r2SCAN+rVV10 predicts that the band of the rock of CH3 bonded to Pt (6 modes per cell) at the reacting site after the step Pt(MeCp)Me3 → C9H15Pt* + H* (Pt(MeCp)Me3 dissociates at a C-H bond of the ring's methyl) on clean Ir(111) surface (1.0 nm² surface cell) (remark: not checked against measurements; the product may have lower forms) has an IR intensity per cell from the dynamic dipole normal to the surface of 14 km/mol. DFT-r2SCAN gives an O atom (bonded to 3 In; 3.80 Å from the defect) at an O vacancy with one H 2.2 Å away (charge -1; as H on metal; the missing O was bonded to 2 In and 1 Zn; the metals nearest to the vacant site are In at 1.6 Å, In at 1.8 Å, Zn at 2.3 Å, In at 3.2 Å and In at 3.3 Å) in amorphous In-Zn mixed oxide with a molar In-to-Zn ratio of 1:1 (remark: not checked against measurements; a learned potential made the glass; the structure isn't a minimum in HSE06; it may ionize in a larger cell; metals trap two of the electrons, and in HSE06 such forms are almost never as stable as charge +1; without the cell's charged background, about 0.2 eV higher per unit of positive charge; with the core hole its sign may differ) an initial-state ΔBE(O 1s) vs. the O mean in the defect-free film of -0.33 eV and an initial-state O 1s core-level binding energy shift relative to the same atom in the defect-free structure of -0.14 eV. r2SCAN+rVV10 predicts that the etch step *TaOF + *F → TaOF2(g) (the Ta is an adatom, and takes F from the terrace) on F-covered Ta(110) (3.3 F atoms per nm² on the terrace) (1.23 nm² supercell) (remark: not checked against measurements; the open-shell product is less sure) has a ΔE_rxn (to separated products) of 5.26 eV and a desorption energy of the gas-phase product from its most stable adsorbed configuration found of 4.92 eV. r2SCAN+rVV10 gives a 6-atom Mo cluster on bare hexagonal La2O3(0001) (lowest flat-lying form) (remark: the flat form isn't level) a minimum Mo–Mo distance within the cluster of 2.22 Å, a nearest-neighbour distance to surface O of 2.06 Å, a sum of the Bader charges of the cluster atoms of 0.83 e, a cluster-projected net spin moment, Hirshfeld scheme of 0.2 μB and an energy to detach the cluster from the support with its shape held frozen (positive if bound) of 7.86 eV. DD-PBE0 on HSE06 geometries gives a vacancy–Se defect pair (VGa–SeAs) in cubic gallium(III) arsenide (charge 0, spin 1, about Cs symmetry, nucleus: As with 4 Ga at 2.45 to 2.48 Å, 4.09 Å from the atom with the most spin, mean of 2 alike) (remark: the ground state is unsure; the isotropic part lacks core polarization) an A_iso(⁷⁵As) of 10.8 MHz and a ⁷⁵As anisotropic HFCC (A∥ − A_iso)/2 of 8.14 MHz. DFT-HSE06 gives a substitutional Zn impurity at the Y site (ZnY) in cubic yttrium(III) oxide (charge state -2, total spin 1/2, Y site with CN = 6 (avg. Y–O 2.28 Å), point group ≈ C1) (remark: this charge is never the stable one) a summed spin population Σρ(O) of 0.38 electrons, a summed spin population Σρ(Y) of 0.28 electrons and a summed spin population Σρ(Zn) of 0.34 electrons. HSE06 ΔSCF on r2SCAN+rVV10 geometries gives a surface Hf atom (bonded to 6 O, and to O of the adsorbate; 1.6 Å below the adsorbate-free surface's top heavy atom) beside the adsorbed product of the step O-H* + O-Zr(OH)3* → (O)2Zr(OH)2* + H2O (earlier: ZrCl4 binds at O-H and loses Cl as HCl, then H2O replaces the grafted group's Cl with OH, releasing HCl (three times)) on HfO2(-111) (monoclinic, hydroxylated, 2.3 terminal OH nm⁻² + 2.3 bridging OH nm⁻²) (surface coverage 0.76 nm⁻²) (remark: its lab check passed, but had no case like this; its calibration, in a metal, may not carry over; the product may have lower forms; less sure for a transition metal in a compound) a Hf 4f7/2 core ionization energy (relative to the vacuum level of the surface with no adsorbate, calibrated using one experimental peak) of 21.61 eV. LAK on r2SCAN geometries gives an O atom (bonded to 1 In and 2 Ga; 3.32 Å from the defect) at interstitial H (charge +1; as a hydroxyl; nearest metals Ga at 2.4 Å, Zn at 2.5 Å, Ga at 3.1 Å, Ga at 3.2 Å and Ga at 3.3 Å) in a-In–Ga–Zn–O with cation ratio In:Ga:Zn = 1:4:1 (remark: such values missed their lab check; a learned potential made the glass; includes a lasting rearrangement of the glass) a ¹⁷O NMR quadrupolar coupling parameter C_Q of 4.49 MHz. RPBE on r2SCAN+rVV10 geometries gives isolated Ga atom on defective free-standing ML InSe (one V_Se, upper face) (remark: not checked against measurements; a lower state that displaces an atom of the sheet isn't counted) a permeation barrier across the sheet, referenced to the lowest-energy site of 1.24 eV. r2SCAN+rVV10 with HSE06 band edges predicts that P at an interstitial site (P_{i}) in B1 lead(II) selenide (remark: a lower state may be missing; this method missed its lab check on levels) has a zero-phonon line energy E_ZPL for capture of an electron by the defect with charge 0 of 0.40 eV, a d_FC (electron capture, initial charge state 0) of 0.15 eV, a mean phonon energy ħω for electron capture at q = 0 of 16 meV, a Huang–Rhys factor (lower bound) for electron capture in the 0 charge state of 9.2, a classical CC-diagram barrier to nonradiative electron trapping by a defect of charge 0 of 0.11 eV and a luminescence band width at 300 K for capture of an electron by the defect with charge 0 of 0.21 eV. DFT-HSE06 gives Ga on As's site near the interface of Al2O3 on cation-terminated In0.5Ga0.5As(001) (7.9 Å into the In0.5Ga0.5As from interface 2, the lower cation-terminated (001) face of In0.5Ga0.5As against Al2O3, at a site bonded to 2 Ga + 2 In) (remark: one site in one model) a net spin polarization N↑ − N↓ in charge state 0 of 0.00 μB, a shortest bond distance from the Ga atom, to a neighboring Ga, charge state 0 of 2.417 Å and a net atomic charge on the Ga atom from IAO population analysis, charge state 0 of -0.18 e. r2SCAN-D4//ωB97X-D3(BJ) predicts that the gas-phase abstraction Si(CH3)3(N(CH3)2) + NH2 → Si(CH3)3(N(CH2)(CH3)) + NH3 (remark: the same calculation in ωB97M-V missed its lab check on activation energies) has a ΔH‡(298 K) relative to separated reactants on the doublet surface of -18.4 kJ/mol.